Lu on InAlP2(001) by r2SCAN with HSE06 band edges (remark: this method failed a lab check: a barrier's change between two contacts on one III–V crystal; this method failed a lab check: a barrier's change between two nitrides or other such compounds on Si or Ge) → barrier height ΦBn 0.801 eV, barrier height ΦBp 1.43 eV